When the (001) surface plane of intermetallic Rh2Ni [#59] (15.5 Å thick film) is calculated with DFT-r2SCAN, the net spin moment is 0.70 Bohr magnetons per atom.